{"formula": "K2Li2SrP2", "sg": "R-3m", "case": "-1% equibiaxial strain in (0001)", "xc": "DFT (PBEsol)", "strain energy [meV atom⁻¹]": 1.040, "mean in-plane normal stress in the tension-positive convention [GPa]": -0.582}
{"formula": "Lu2Mo2C3", "sg": "C2/m", "case": "+0.75% equibiaxial strain in (001)", "xc": "DFT (PBEsol)", "R at 589 nm [%]": 49.08, "refractive index n (λ = 589 nm)": 3.362, "optical constant k at λ = 589 nm": 2.717, "refractive index n (λ = 193 nm)": 2.045, "optical constant k at λ = 193 nm": 2.129}